DFT results

[DFT (PBEsol)] Pd6Sb2P (P31m), neutral Pd vacancy (11-fold site), 27-atom cell: DOS within ~0.4 eV of E_F = 0.506 states/eV per atom
[WC] tetragonal LiAgSO4(100) surface (No. 82), 10.1 Å film: EA = 3.71 eV
[r2SCAN+SOC] TiNbCSn (P-3m1), neutral C vacancy (next to 6 Nb), 32-atom cell: DOS within ~0.4 eV of E_F = 0.484 states/eV per atom
[r2SCAN meta-GGA] trigonal Hf2Ta3VC6 (No. 156), neutral Va_C center (site 2 of 6), 48-atom cell, from the pure elements: E_form = 1.43 eV
[HSE06 hybrid DFT] tetragonal Ca2Zn3Ga4Sn (No. 115), neutral Vac_Zn center (5-fold site), 30-atom cell, from the pure elements (remark: doubtful: it includes the strain energy of another functional's geometry): E_form = 0.92 eV
[PET-OMat-S (machine-learned potential)] Ca4PtAu (P4/mmm): min. optical phonon freq. at Γ (imag. as negative) = 66.22 cm⁻¹
[HSE06 hybrid DFT] trigonal PdNiCuIn2 (No. 156): DOS within ~0.4 eV of E_F = 0.384 states/eV per atom
[LAK] rhombohedral CuInGe2O6 (No. 146), Pb_Cu center, 1 in 4 (remark: doubtful: it includes the strain energy of another functional's geometry): substitution energy E_sub = 0.92 eV
[HSE06 hybrid DFT] orthorhombic TlTaSe3(001) surface (No. 62), 14.7 Å film: calculated smallest direct gap = 1.043 eV
[PET-OMat-S (machine-learned potential)] trigonal ordered Ba0.5Ca0.5CuSi (No. 164), neutral Si_Cu center, 24-atom cell, from the pure elements: E_form = -0.97 eV
[r2SCAN meta-GGA] orthorhombic ordered InP0.4As0.6 (No. 22), S_As center (site 2 of 2), 1 in 9: unit-cell parameter a = 6.038 Å, b lattice parameter = 6.031 Å, lattice constant c = 30.24 Å, average distance from the impurity site to the 4 nearest atoms = 2.653 Å, ΔV/V (per-atom volumes) = 0.583 %
[HSE06 hybrid DFT] rhombohedral Fe(0001) surface (No. 166), 3.9 Å film: workfunction = 5.21 eV [lab value: Fe (α, Im-3m): work function = 4.5 eV (polycrystal, Richardson value with fitted prefactor, thermionic emission)]
[DFT (PBEsol)] Ca2Zn2Bi3 (P-1): DOS within ~0.4 eV of E_F = 0.188 states/eV per atom
[OFR2] tetragonal Mg3Pd12Ag (No. 123), neutral H_i center, 32-atom cell: DOS within ~0.4 eV of E_F = 0.838 states/eV per atom
[HSE06 hybrid DFT] monoclinic LaZnAl(110) surface (No. 12), 15.8 Å film: workfunction = 3.12 eV
[r2SCAN+D3(BJ)] tetragonal Zr2PdAl(110) surface (No. 123), 8.5 Å film: surface energy σ = 1.97 J m⁻²
[SCAN+rVV10] tetragonal ZrS (No. 129): DOS within ~0.4 eV of E_F = 0.590 states/eV per atom
[SevenNet-0 (machine-learned potential)] La2Pd4InGe3 (P-4m2), neutral Ge vacancy (4-fold site), 30-atom cell, from the pure elements: E_form = 1.11 eV
[DFT (PBEsol)] orthorhombic NaOsO3(100) surface (No. 62), 5.4 Å film: workfunction = 4.66 eV
[HSEsol] tetragonal ordered In0.4Ga0.2Al0.4Sb(100) surface (No. 119), 6.7 Å film: calculated smallest direct gap = 0.869 eV
[HSE06 hybrid DFT] orthorhombic RbNa2H3(100) surface (No. 71), 7.6 Å film: surface energy σ = 0.29 J m⁻²
[HSE06 hybrid DFT] monoclinic In3Ga2Sn2(100) surface (No. 12), 10.2 Å film (remark: doubtful): DOS within ~0.2 eV of E_F = 0.359 states/eV per atom
[DFT (PBEsol)] tetragonal PbPdF4 (No. 140), Fe_Pd center, 1 in 4: net spin magnetization integrated over the cell = 4.074 Bohr magnetons, largest single-site spin moment (m_max) = 3.511 Bohr magnetons
[DFT (PBEsol)] monoclinic ThTlTe2Br (No. 11): electron effective mass m* = 0.90 m_0
[SCAN+rVV10] Mg2ZrIr3 (P2/m), Hf substituting for Zr, 1 in 8: DOS within ~0.4 eV of E_F = 0.304 states/eV per atom
[PET-OMat-S (machine-learned potential)] tetragonal RuSn2 (No. 140), Mg_Sn center, 1 in 16: substitution energy E_sub = 0.06 eV
[r2SCAN meta-GGA] cubic K2ScRuO6 (No. 225), Sr_K center, 1 in 8 (remark: doubtful): substitution energy E_sub = -4.22 eV
[DFT (PBEsol)] In2NP (P3m1), neutral N vacancy (site 3 of 3), 36-atom cell, from the pure elements: E_form = 0.45 eV
[r2SCAN+rVV10] orthorhombic Sc2NiAs(010) surface (No. 38), 5.5 Å film: calculated VBM–CBM gap = 0.00 eV
[DFT (PBEsol)] tetragonal Au3In4Sn2(100) surface (No. 119), 7.0 Å film (remark: doubtful: the cell's symmetry or starting geometry may have kept it from a lower structure): workfunction = 4.31 eV
[DFT (PBEsol)] monoclinic ordered MgZnSi0.5Ge0.5O4 (No. 8) (remark: doubtful): hole eff. mass (directional harmonic avg.) = 3.278 m_0
[PET-MAD-S 1.6 (machine-learned potential)] monoclinic AgInGa4Te8 (No. 5): G_Hill = 17.60 GPa, VRH-averaged elastic modulus E = 43.96 GPa, polycrystalline Poisson's ratio ν (Hill average) = 0.249